First-principles data

| Formula | Space group | Theory | Remark | Surface energy γ [J/m^2] |
|---|---|---|---|---|
| In2 S2 Se1(211) | I41md | DFT-r2SCAN | may be polar | 0.48 |